DFT results

We ran r2SCAN+rVV10 on ordered Hg0.75Cd0.25Te(210) (space group P-43m, cubic) (terminated by a half-occupied layer of Hg, with 2 Te beneath) and found that its surface energy γ is 0.41 J/m2.
When Al2 Si2 Tb1(10-11) (space group P-3m1, trigonal) (Al-terminated, with Si beneath) is calculated with r2SCAN, the surface energy γ is 0.87 J/m2.
When the (11-20) face of beryllium sulphide (BeS) (space group P6_3mc, hexagonal) (BeS-terminated, with BeS beneath) is calculated with r2SCAN, the surface energy γ is 0.70 J/m2.
When the (001) surface of anti-Ruddlesden-Popper Ca4Sb2O (space group I4/mmm) (ending in Ca over Sb) is calculated with r2SCAN+rVV10, the surface energy γ is 0.57 J/m2.
When C18H20CuN4O6(1-11) (space group P-1, triclinic) (H-terminated, with OH4 beneath) is calculated with r2SCAN+rVV10, the surface energy γ is 0.17 J/m2.
We ran r2SCAN on Ir1 O4 Sr1(001) (space group Pbcm, orthorhombic) (terminated by a half-occupied layer of IrO, with O beneath) and found that its surface energy γ is 0.81 J/m2.
We ran r2SCAN+rVV10 on the (001) surface of La2Bi (space group I4/mmm) (ending in La over Bi) and found that its surface energy γ is 0.77 J/m2.
When beta-molybdenum monoboride(001) (space group Cmcm, orthorhombic) (MoB-terminated, with MoB beneath) is calculated with r2SCAN, the surface energy γ is 3.62 J/m2.